Relaxed structures from a DFT study of the reaction Ni(dmap)2* → Ni(dmap)* + dmap* on Ni/Si-terminated NiSi(111) precovered with 2.6 N(CH3)2 per nm²

They can include metastable forms and reference structures, such as a clean host or a free molecule. Learned potentials proposed many of the starting structures, and made any amorphous part.

A slab (C8H24N4Ni56Si64), relaxed in rev-vdW-DF2 with the first 68 atoms held:
156
Lattice="12.7812 0 0 -2.3901 12.0786 0 0 0 27.5" pbc="T T F"
Si 12.391 1.375 6
Si 5.402 4.395 6
Si 11.195 7.415 6
Si 4.207 10.434 6
Ni 7.761 0.351 6.214
Ni 0.773 3.371 6.214
Ni 6.566 6.391 6.214
Ni -0.422 9.41 6.214
Si 2.795 2.331 6.349
Si 8.588 5.351 6.349
Si 1.6 8.37 6.349
Si 7.393 11.39 6.349
Si 8.068 2.721 6.425
Si 1.08 5.741 6.425
Si 6.873 8.76 6.425
Si -0.115 11.78 6.425
Ni 10.09 1.681 6.56
Ni 3.102 4.701 6.56
Ni 8.895 7.721 6.56
Ni 1.907 10.74 6.56
Si 5.46 0.657 6.774
Si 11.253 3.677 6.774
Si 4.265 6.697 6.774
Si 10.058 9.716 6.774
Ni 4.741 2.824 7.511
Ni 10.534 5.844 7.511
Ni 3.546 8.863 7.511
Ni 9.339 11.883 7.511
Ni 1.213 1.257 7.78
Ni 7.007 4.277 7.78
Ni 0.018 7.296 7.78
Ni 5.811 10.316 7.78
Si 7.483 0.404 8.517
Si 0.494 3.424 8.517
Si 6.288 6.443 8.517
Si -0.701 9.463 8.517
Ni 8.646 2.4 8.731
Ni 1.658 5.42 8.731
Ni 7.451 8.439 8.731
Ni 0.463 11.459 8.731
Si 10.668 1.36 8.866
Si 3.16 1.75 8.942
Si 3.68 4.379 8.866
Si 8.953 4.77 8.942
Si 9.473 7.399 8.866
Si 1.965 7.789 8.942
Si 2.485 10.419 8.866
Si 7.758 10.809 8.942
Ni 5.182 0.71 9.077
Ni 10.975 3.73 9.077
Ni 3.987 6.749 9.077
Ni 9.78 9.769 9.077
Si 6.345 2.706 9.291
Si -0.643 5.725 9.291
Si 5.15 8.745 9.291
Si -1.838 11.765 9.291
Ni -0.167 1.853 10.028
Ni 5.627 4.873 10.028
Ni -1.362 7.892 10.028
Ni 4.432 10.912 10.028
Ni 9.087 0.286 10.296
Ni 2.099 3.305 10.296
Ni 7.892 6.325 10.296
Ni 0.903 9.345 10.296
Si 8.368 2.453 11.033
Si 1.38 5.472 11.033
Si 7.173 8.492 11.033
Si 0.185 11.512 11.033
Ni 3.733 1.416 11.215
Ni 8.345 10.481 11.222
Ni 9.506 4.465 11.252
Ni 2.537 7.482 11.251
Si 5.729 0.349 11.442
Si 11.516 3.38 11.404
Si 4.556 6.394 11.437
Si 9.832 6.834 11.446
Si 10.395 9.458 11.442
Si 11.025 0.765 11.484
Ni 6.037 2.719 11.525
Si 4.029 3.785 11.488
Si 2.838 9.852 11.456
Ni -0.937 5.751 11.567
Ni 4.868 8.768 11.56
Ni -2.113 11.797 11.566
Si 1.447 1.701 11.781
Si 7.21 4.737 11.775
Si 0.23 7.771 11.758
Si 6.044 10.786 11.762
Ni 0.694 3.875 12.512
Ni 7.625 0.899 12.637
Ni 6.493 6.948 12.629
Ni -0.444 9.938 12.628
Ni 9.929 2.352 12.848
Ni 8.745 8.383 12.817
Ni 2.925 5.314 12.857
Ni 1.782 11.382 12.916
Si 3.433 1.332 13.618
Si 9.165 4.426 13.63
Si 2.177 7.384 13.61
Ni 3.331 9.458 13.63
Si 7.995 10.431 13.593
Ni 11.449 0.481 13.721
Ni 4.511 3.458 13.714
Ni 10.328 6.497 13.657
Si 6.556 2.518 13.807
Ni 1.024 1.474 13.948
Si -0.53 5.341 13.92
Ni -0.148 7.616 13.921
Si 5.254 8.404 13.912
Si 10.709 8.91 13.943
Ni 5.643 10.661 13.92
Si 11.917 2.813 13.989
Ni 6.84 4.733 13.954
Si 4.847 5.841 14.009
Si 9.259 0.513 14.239
Si 2.254 3.421 14.248
Si 8.153 6.685 14.3
Si 1.151 9.592 14.32
Si 3.627 11.76 14.263
Si -2.123 11.29 14.632
N 8.015 6.86 16.03
H 6.958 8.687 16.045
N 3.561 12.075 15.996
H 4.59 1.617 16.08
N 1.039 9.643 16.058
H 0.603 11.705 16.197
H 1.603 7.616 16.308
H 9.27 5.204 16.417
H 4.819 10.43 16.418
N 10.529 11.27 16.374
H 10.119 9.203 16.518
C 5.436 1.193 16.638
H 0.524 1.253 16.576
H 6.208 1.988 16.722
C 7.161 7.826 16.698
C 0.817 10.844 16.842
C 1.392 8.513 16.906
C 4.497 11.379 16.872
C 8.61 5.901 16.952
H 6.191 7.382 17.004
C 10.1 10.113 17.137
H 5.407 11.982 17.075
C 0.164 0.404 17.175
H 1.713 11.067 17.447
H 7.834 5.312 17.478
H 2.287 8.749 17.515
H 9.067 10.254 17.513
H -0.031 10.703 17.534
H 11.934 0.652 17.555
H 7.661 8.201 17.61
H 0.563 8.269 17.596
H 5.093 0.954 17.661
H 9.215 6.43 17.712
H 4.009 11.16 17.841
H 0.834 0.283 18.047
H 10.753 9.947 18.016
